Compound	Symmetry	System	Theory	Remark	Result	measured
Mn2Fe3Co2	Cm	+3.6% shear strain between [010] and [001]	r²SCAN	-	net magnetic moment μ 2.67 μ_B/atom	-
C5N4	R3c	-	HSE12	-	calculated Eg^dir 8.155 eV; median photon energy hν for optical transitions 10.91 eV	-
C4H12Ge	Pnma	on the lattice of C4H12Si	HISS	-	calculated E_gap 7.59 eV	-
TlPtBiO6	P312	-	TM	-	volume per atom 13.3 Å³ per atom	-
Au2GaPb2	Cmc2_1	-2.25% uniaxial strain along [100]	PBEsol	-	average DOS within approximately ±0.2 eV of the Fermi level 0.314 states/eV per atom; strain energy Es 1.864 meV atom⁻¹; uniaxial normal stress (compression negative) -1.068 GPa	-
oxammite (C2H10N2O5)	-	at 8 GPa	r2SCAN+D3(BJ)	-	electron effective mass 1.48 m0	-
SrCuSCl	P4/nmm	-	HSE06	-	mass per unit volume 4.269 g cm⁻³; mean NN distance 2.681 Å; lattice parameter a 4.396 Å; unit cell dimension c 8.804 Å; average nearest-neighbor distance at the 4-coordinate Cl site 2.886 Å	-
Cs2NaAgF6	Fm-3m	-	LDA	doubtful: the average over energy may be far from the value at the Fermi level itself, and can even change the other way	average DOS within approximately ±0.2 eV of the Fermi level 0.901 states/eV per atom	-
Pb4CdS2Te3	Cm	-	optB88-vdW	-	calculated Eg^dir 0.724 eV	-
Mg6Se5S	P-62m	-	MACE-MPA-0 (machine-learned potential)	-	min. optical phonon freq. at Γ (imag. as negative) 111.1 cm-1	-
HfZrW2Si4	Pmmm	-	PET-OMat-S (machine-learned potential)	-	E_f -0.15 eV per atom	-
In4N3P	Cm	+1.6% biaxial strain in the (001) plane	r²SCAN	-	lattice parameter a 12.20 Å; b-axis lattice constant 7.506 Å; unit cell dimension c 8.788 Å; mass per unit volume 6.087 g cm⁻³; mean NN distance 2.231 Å; min. P–1NN distance 2.447 Å	-
MnCo8	I4/mmm	-	r²SCAN	-	net magnetic moment μ 1.99 μ_B/atom	-
Ta3W4	R3m	-	SevenNet-0 (machine-learned potential)	-	E_f -0.22 eV per atom	-
Sb2S2Se	Immm	-	WC	-	R(589 nm) 61.37 %; refractive index at 589 nm 4.500; Im(ñ) at 589 nm 4.043; refractive index at 193 nm 1.031; Im(ñ) at 193 nm 1.279	-
EuMg2Au2	I4/mmm	-	PBEsol	-	average DOS within approximately ±0.2 eV of the Fermi level 1.133 states/eV per atom; DOS spin polarization near EF 55.89 %; largest atomic spin magnetic moment 6.548 Bohr magnetons	-
NaSrCoH6	F-43m	-	vdW-DF-C09	-	electron effective mass 0.70 m0	-
Ni5Cu7	Cmmm	-	HSE06	doubtful	volume per atom 11.6 Å³ per atom	-
Rb2TlTb3S6	C2/m	at 1 GPa	PBEsol	-	lattice parameter a 6.909 Å; b-axis lattice constant 11.96 Å; unit cell dimension c 7.779 Å; mass per unit volume 5.648 g cm⁻³; mean NN distance 2.846 Å; min. Tl–1NN distance 3.202 Å	-
Fe3Pt2	I4/mmm	-	PBEsol	-	mass per unit volume 14.41 g cm⁻³; mean NN distance 2.489 Å; lattice parameter a 2.823 Å; unit cell dimension c 16.13 Å; average nearest-neighbor distance at the 8-coordinate Pt site 2.696 Å	-
SrCa4Mg	P4/mmm	-	r²SCAN	without LO-TO splitting	highest phonon wavenumber at q = 0 (without LO–TO splitting) 195 cm-1	-
InGaO3	P61	-1% uniaxial strain along [0001]	PBEsol	-	strain energy Es 0.415 meV atom⁻¹; uniaxial normal stress (compression negative) -0.737 GPa	-
La3Pt2AuIn3	P-62m	-	SevenNet-l3i5 (machine-learned potential)	-	volume per atom 24.8 Å³ per atom	-
PdCuSn4	P4/mmm	-	PBEsol	-	E_f -0.22 eV per atom	-
Cs2NaTiCl6	Fm-3m	at 6 GPa	PBEsol+DMFT	-	highest long-lived on-site d-electron moment in the paramagnetic (PM) phase 0.985 Bohr magnetons; maximum equal-time d-shell moment 1.395 Bohr magnetons	-
MnPt4Co5	P4/m	-	PBEsol	-	DOS spin polarization near EF -51.25 %	-
Zr3Ta5Si8	Pm	-	r²SCAN	-	E_f -0.62 eV per atom	-
La5InSe4	I4/m	-1% uniaxial strain along [110]	PET-OMat-S (machine-learned potential)	-	strain energy Es 0.562 meV atom⁻¹; uniaxial normal stress (compression negative) -0.609 GPa	-
KO3I	P21/m	-	HSE06@PBE	-	calculated Eg^dir 4.093 eV	KO3I (P1): optical gap 4.02 eV (single crystal, 298 K, optical absorption edge)
Pd2PtC2	C2	-3% biaxial strain in the (010) plane	optB88-vdW	-	average DOS within approximately ±0.2 eV of the Fermi level 0.421 states/eV per atom	-
AuCuBr6	R-3	-3% biaxial strain in the (0001) plane, other dimensions held	GAM	-	strain energy Es 7.560 meV atom⁻¹; average in-plane stress (σxx + σyy)/2 (tensile > 0) -1.156 GPa	-
In4NAsBi2	P3m1	-	r²SCAN	-	E_f 0.13 eV per atom	-